Calculated properties

With PBEsol ΔSCF on r2SCAN+rVV10 geometries, we obtain for a Cl atom (in Cl3Hf; bonded to Hf; one of 3 alike) of the adsorbed product of the step O-H* + HfCl4 → O-HfCl3* + HCl on 4H-SiC(0001):OH (all top Si atoms singly terminated) (surface coverage 1.02 nm⁻²) (remark: not checked against measurements; an idealized termination; the product may have lower forms) a Cl 2p3/2 binding energy minus that of Cl bonded to Hf in gaseous HfCl4 of -2.84 eV. With r2SCAN + T-matrix and Boltzmann transport, we obtain for V_O in ZnO (zinc oxide) (uncharged defects, mean over crystal directions) (remark: this method missed its lab check; a lower structure may have been missed; this charge state may not be the stable one) a defect concentration at which κ_latt(300 K) is 10% below its defect-free value of 1.9e+19 cm^-3 and a defect concentration at which κ_latt(300 K) is 50% below its defect-free value of 3.1e+20 cm^-3. Calculations on a bilayer of α-In2Se3 (fourfold side down) on α-In2Se3 (fourfold side up) midway between AcBbA BcCaB and AcBbA CaAbC stacking (strain: -2% biaxial, stacking order: bottom → top, anions: uppercase) with LDA (remark: not checked against measurements; a layer's own planes slip at some shifts, so it may keep its form only by symmetry) yield a stacking energy relative to AcBbA BcCaB of 18.49 meV per unit cell and an interlayer distance between facing atomic planes of 3.078 Å. With scalar-relativistic ωB97M-V, we obtain for a pair of neutral P and Zn atoms in vacuum (lowest potential curve found, separated-atom asymptote set to zero) (remark: not checked against measurements) a V(r = 1.8 Å) of 1.295 eV, a V(r = 2 Å) of 0.195 eV and a V(r = 2.2 Å) of -0.181 eV. Calculations on the aqueous cleavage of the Si-O bond of Si(OSiH3)F2-OSiH3 (a cluster model of SiO2) by water (3 further explicit waters, in pure water, associative path) with LC-ωPBE-D3(BJ)/SMD//B3LYP-D4 (remark: this method missed its lab check; in ωB97M-V/SMD it lies below a neighboring minimum, so is no barrier from that side) yield a relative Gibbs energy of TS2 (hydrogen transfer, 25 °C, separated reactants as zero) of 27.5 kJ/mol. Calculations on antipolar orthorhombic (Pbca) ZrO2 with Si on 6.25% of the cation sites (clamped to the polar phase's (001) plane at +2% biaxial strain, in its own lowest orientation, one quasi-random Zr30Si2O64 cell) with HSE06 on r2SCAN+rVV10 geometries (remark: not checked against measurements) yield a relative phase energy with the monoclinic film taken as zero of 127.3 meV per formula unit. Calculations on the gas-phase dissociative ionization e⁻ + SiCl3(OPh) → SiCl2(OPh)⁺ + Cl + 2 e⁻ with ωB97M-V//ωB97X-D3(BJ) (remark: not checked against measurements) yield a 0 K thermochemical threshold energy of 12.03 eV. Calculations on Nb on Si's site in alpha-quartz SiO2 (space group P3221) with DD-RSH-CAM (remark: less sure for a partly filled d or f shell; a charge may not be stable; the carriers may be the host's own; the host's gap may be too wide; this method missed its lab check) yield a charge-state transition level (2-/3-) referenced to the VBM of 10.74 eV and a charge-state transition level (2-/3-) under the CBM of 0.19 eV. Calculations on an O atom (neighbours Ga at 1.84 Å (which has 5 O), In at 2.06 Å (6 O), In at 2.17 Å (6 O)) in a-InGaZnO (In:Ga:Zn = 4:1:1) (sample 2, generated by quenching, no defect introduced) with r2SCAN ΔSCF (remark: not checked against measurements; a learned potential made the glass) yield a XPS chemical shift ΔEb of the O 1s level relative to its mean in the defect-free film of -0.26 eV. With r2SCAN+rVV10, we obtain for Ca/Zr co-doped rocksalt Al0.75Sc0.25N with 2.08% Ca and 2.08% Zr on the cation sites (cell and ions relaxed to zero stress, single Al34Sc12ZrCaN48 SQS cell) (remark: the same calculation in HSE06 missed its lab check) a theoretical E_gap (counting any defect levels) of 1.8 eV. Calculations on the gas-phase oxidative addition Ir(MeCp) + SiH4 → IrH(MeCp)(SiH3) with ωB97M-V//ωB97X-D3(BJ) (remark: this method missed its lab check on transition metals' reaction enthalpies; strong spin-orbit coupling is left out) yield a ΔH of reaction at 298 K of -301.4 kJ/mol, a ΔrG(100 °C, 1 bar) of -243.3 kJ/mol, a ΔrG(200 °C, 1 bar) of -227.4 kJ/mol, a ΔrG(300 °C, 1 bar) of -211.5 kJ/mol and a ΔrG(400 °C, 1 bar) of -195.9 kJ/mol. Calculations on aqueous [Bi(NH3)4(H2O)4]³⁺ (distorted dodecahedral, singlet) with B3LYP-D4/C-PCM with no outer waters yield a shortest bond length from Bi to ammonia of 2.407 Å, a longest bond length from Bi to ammonia of 2.524 Å, a shortest bismuth–water bond length of 2.637 Å and a longest Bi–O(H2O) bond of 2.973 Å.